Computed values

bare Ta(110), surface Ta atom (bonded to 14 Ta, and to N of the adsorbate; 2.2 Å below the adsorbate-free surface's top heavy atom) beside reacted NF3 (split into N (on Ta) and 3 × F (on Ta)), coverage 0.81 per nm² by r²SCAN on r²SCAN+rVV10 geometries (remark: other products may be lower) => Bader atomic charge q(Ta) in the electronic ground state 0.34 e, Bader charge of Ta with the core hole (hole charge included) -0.53 e